Computed values

decomposition of adsorbed CH3C to adsorbed CH3 and adsorbed atomic carbon on the Ru(0001) surface
functional: r²SCAN+rVV10//rev-vdW-DF2
remark: the same calculation in rev-vdW-DF2 missed its lab check; a stray imaginary mode, so a lower structure may lie near
ETS − EIS, with the adsorbed reactant as initial state: 1.44 eV